Computed values

zincblende zinc sulphide (#216), Li(i) diffusion, path: the lowest for long-range travel, charge +1 | r2SCAN (remark: not checked against measurements) | activation energy for migration under hydrostatic strain, volume change -1.5%: 0.602 eV | activation energy for migration under hydrostatic strain, volume change +1.5%: 0.581 eV | Em at -2% biaxial (001) in-plane strain, most favourable orientation: 0.599 eV | Em at +2% biaxial (001) in-plane strain, most favourable orientation: 0.576 eV | migration energy at -1% strain under uniaxial stress along [110], most favorable orientation: 0.585 eV | migration energy at +1% strain under uniaxial stress along [110], most favorable orientation: 0.580 eV